Calculated properties

HSE06 run on trivalent silicon defect bonded to three oxygen atoms near the SiO₂/Si(001) interface in model 2, 2.6 Å into the amorphous SiO2 from interface 1, total charge 0, reaction: among the atoms of Si• + HCl, a step that breaks H-Cl and Si-H and forms Si-H and Si-Cl (remark: one path at one site in one model; a more direct path may be much lower; the dangling bond's spin starts on another atom; not checked against measurements) finished: ETS − EIS = 1.24 eV, reverse activation energy = 0.81 eV
HSE06 run on a Si dangling bond (backed by three C) near the interface of nitrided SiO2 on the polar faces of 4H-SiC, 0.7 Å into the 4H-SiC from interface 1, the Si face, (0001), of 4H-SiC against nitrided SiO2, total charge 0, reaction: Si-H + H′2 → Si-H′ + HH′ (remark: one path at one site in one model; this method missed its lab check) finished: ETS − EIS = 2.42 eV, reverse activation energy = 2.42 eV, reaction energy ΔEr (EFS − EIS) = 0.00 eV
r²SCAN run on Si dangling bond back-bonded to three Si atoms near the HfSiO₄/Si(001) interface, 0.5 Å into the Si from interface 2, the lower (001) face of Si against HfSiO4, total charge 0, reaction: Si• + H2 → Si-H + H (remark: one path at one site in one model; the released atom ends up bonded, not free; an end point may not be fully relaxed; more than one step, with one saddle converged; the same calculation in HSE06 missed its lab check) finished: ETS − EIS = 1.03 eV
r2SCAN+rVV10 run on non-defective Zn–O linkage near the a-SiO₂/a-InGaZnO₄ heterointerface (model 2), 0.1 Å into the amorphous SiO2 from interface 1, total charge 0, reaction: Zn-O + H2O → Zn-OH + H-O (remark: one path at one site in one model; the start is hardly a minimum; not checked against measurements) finished: ETS − EIS = 0.04 eV, reaction energy ΔEr (EFS − EIS) = -0.63 eV
r²SCAN run on SiO₂ on biaxially strained Si₀.₇₅Ge₀.₂₅(001) (in-plane lattice constant of Si), Si dangling bond (backed by two Si and one Ge, a model of the Pb1 centre) near the interface, 1.0 Å into the Si0.75Ge0.25 from interface 1, total charge 0, reaction: Si• + H2O → Si-OH + H (remark: one path at one site in one model; the released atom ends up bonded, not free; an end point may not be fully relaxed; not checked against measurements) finished: ETS − EIS = 1.91 eV, reverse activation energy = 1.88 eV, reaction energy ΔEr (EFS − EIS) = 0.03 eV